* Mo6AgC (Cm): DFT-r2SCAN V/N 14.7 Å^3/atom